First-principles data

the (100) ordered PbS₀.₂Se₀.₄Te₀.₄ surface [Immm] (8.8 Å thick film) was studied in r²SCAN, where its conduction band minimum below the vacuum level equals 3.67 eV.
Within HISS, the (110) VWSn surface [I4/mmm] (6.7 Å thick film) (remark: doubtful) is found to have a work function φ of 4.72 eV.
Within r2SCAN+rVV10, the (110) FeCoNi₃ surface [I4mm] (6.9 Å thick film) is found to have a work function φ of 4.71 eV.
Within WC, Y₂NiGe₂ [C2/m] is found to have a D(E) averaged from about 0.4 eV below to about 0.4 eV above E_F of 0.650 states/eV per atom.
SrRuSi₂ [P2₁/m] was studied in r²SCAN, where its ΔE_f equals -0.62 eV per atom.
Within HSE06, a neutral Pb vacancy in CsPb2F5 [I4/mmm] (32-atom cell, from the pure elements) is found to have a formation enthalpy of 3.88 eV.
the (110) Hf₅Se₄ surface [I4/m] (21.9 Å thick film) was studied in r²SCAN, where its average distance from each atom to its closest neighbor equals 2.745 Å, its z_max − z_min of the slab's atomic positions equals 19.49 Å and its shortest nearest-neighbor distance equals 2.695 Å.
Within r2SCAN+rVV10, Ni substituting for Co in LaCoC2 [Amm2] (1 in 8) is found to have a D(E) averaged from about 0.4 eV below to about 0.4 eV above E_F of 0.349 states/eV per atom.
A Fe dopant on a Co site (site 2 of 4) in Zr₃Co₈In [P3m1] (substitution level 1/24) was studied in HSE06, where its D(E) averaged from about 0.4 eV below to about 0.4 eV above E_F equals 0.388 states/eV per atom, its spin polarization around the Fermi energy equals 0.80 %, its total spin magnetic moment of the cell equals 37.16 μ_B and its maximum local spin moment equals 3.259 μ_B.
Within revTPSS, Al₄N₂PAs [R3m] is found to have a D(E) averaged from about 0.4 eV below to about 0.4 eV above E_F of 0.100 states/eV per atom.
Within BEEF-vdW, Ta substituting for In in PdIn [Pm-3m] (1 in 16) is found to have a D(E) averaged from about 0.4 eV below to about 0.4 eV above E_F of 0.464 states/eV per atom.
An Au dopant on an Ag site in Nb₆PtAg [Pm-3] (substitution level 1/4) was studied in HSE06, where its ΔE_sub equals -1.28 eV.